First-principles data

* LaSeF(10-12)/Si3Ge(210) [diamond structure (310)] interface: r²SCAN+rVV10 with HSE06 band edges valence band step from Si3Ge to LaSeF -1.55 eV, conduction band step from Si3Ge to LaSeF 0.0764 eV
* HoS(100) grown on CuAlTe2(001): r²SCAN+rVV10 smallest cross-interface atomic separation 2.85 Å, interface dipole potential -3.06 eV
* TiO2-ended cubic perovskite-structured SrTiO3(001)–Ta(110) interface: r²SCAN+rVV10 (remark: this method failed a lab check: a work of adhesion's change between two substrates) work of interfacial separation per unit area 2.73 J/m2, metal–substrate work of adhesion Wa (not exceeding 2σ_metal) 2.73 J/m2, Young's contact angle 92.6 degrees
* 1L-LaOBr/1L-MoS2: r²SCAN+rVV10 binding energy between the layers 13.0 meV Å⁻², d_int 3.42 Å, interface dipole energy -0.0904 eV
* CoAl(110) grown on K3OI(110): r²SCAN+rVV10 smallest cross-interface atomic separation 3.17 Å, interface dipole potential 3.43 eV
* Fd-3m ZnRh2O4(110) on R3m CsGeI3(11-20): r²SCAN+rVV10 with HSE06 band edges valence band step from CsGeI3 to ZnRh2O4 -0.856 eV, conduction band step from CsGeI3 to ZnRh2O4 1.01 eV
* F-43m GaN(110) on P21/c Pb2O3(100): r²SCAN+rVV10 with HSE06 band edges valence band step from Pb2O3 to GaN 0.273 eV, conduction band step from Pb2O3 to GaN 1.29 eV
* thallium zirconium oxide Tl2ZrO3 [P21/m]: r2SCAN meta-GGA volume 19.9 Å³ per atom
* V2AlC(0001) grown on ZnO2H2(001): r²SCAN+rVV10 (remark: this method failed a lab check: work of separation) interface separation energy 2.57 J/m2
* Fddd Ag2SeO4(001) on R3m InSe(0001): r²SCAN+rVV10 with HSE06 band edges valence band step from InSe to Ag2SeO4 -0.651 eV, conduction band step from InSe to Ag2SeO4 0.260 eV
* cubic BN(110) grown on MgTi2O5(001), coincidence cell 3: r²SCAN+rVV10 interface separation energy 1.42 J/m2, smallest cross-interface atomic separation 1.49 Å, interface dipole potential 1.66 eV
* Zr2InN(0001) grown on BAs(111)B: r²SCAN+rVV10 (remark: this method failed a lab check: work of separation) interface separation energy 3.18 J/m2
* Ti-ended tetragonal perovskite-structured PbTiO3(100)–Ir(111) interface: r²SCAN+rVV10 with HSE06 band edges Schottky barrier height for electrons 0.965 eV
* PbTe(110) grown on SrZrN2(10-14): r²SCAN+rVV10 interface separation energy 0.657 J/m2, smallest cross-interface atomic separation 2.31 Å, interface dipole potential 1.33 eV
* intermetallic Y2TaPd9 [P4/mmm]: r2SCAN meta-GGA formation energy -0.77 eV/atom
* CoAl(110) grown on WC(10-10): r²SCAN+rVV10 interface separation energy 4.57 J/m2, smallest cross-interface atomic separation 1.89 Å, work function difference (CoAl minus WC) -0.462 eV
* HfO2(100) (polar orthorhombic hafnia type)–TiN(001) interface: r²SCAN+rVV10 with HSE06 band edges Schottky barrier height for electrons 1.58 eV; vs expt.: TiN on HfO2: Schottky barrier for electrons 2.6 eV (polycrystalline ALD film)
* Zn0.375Cd0.625Se–MgSe heterointerface on a (001) MgSe substrate: HSE06 + SOC conduction band step from Zn0.375Cd0.625Se to MgSe 1.05 eV, valence band step from MgSe to Zn0.375Cd0.625Se 0.843 eV, calculated band gap of Zn0.375Cd0.625Se 1.63 eV, calculated band gap of MgSe 3.52 eV
* PrN(100)/CuBS2(101) interface: r²SCAN+rVV10 with HSE06 band edges (remark: 4f levels left out) valence band step from CuBS2 to PrN 1.04 eV, conduction band step from CuBS2 to PrN -1.27 eV
* P21/c SrBiO3(011) on P63/mmc MoTe2(0001): r²SCAN+rVV10 interface separation energy 0.285 J/m2, smallest cross-interface atomic separation 3.39 Å, interface dipole potential -0.182 eV
* TaSb2(10-1) deposited on Rb2TeCl6(111): r²SCAN+rVV10 with HSE06 band edges (remark: this method failed a lab check: a barrier's change between two metals on one substrate) Schottky barrier height for electrons 1.26 eV, Schottky barrier height for holes 1.82 eV
* YScO3(001) grown on NaCl(110), coincidence cell 3: r²SCAN+rVV10 interface separation energy 1.01 J/m2, smallest cross-interface atomic separation 2.32 Å, interface dipole potential 0.504 eV
* Ta2C(0001) grown on LiPd(0001): r²SCAN+rVV10 interface separation energy 4.35 J/m2, smallest cross-interface atomic separation 2.53 Å, work function difference (Ta2C minus LiPd) -0.183 eV
* β-Al0.75Ga1.25O3–β-Al0.25Ga1.75O3 heterointerface on a (−201) β-Ga2O3 substrate: a dielectric-dependent hybrid + SOC conduction band step from β-Al0.75Ga1.25O3 to β-Al0.25Ga1.75O3 -0.402 eV, calculated band gap of β-Al0.75Ga1.25O3 5.73 eV, calculated band gap of β-Al0.25Ga1.75O3 5.25 eV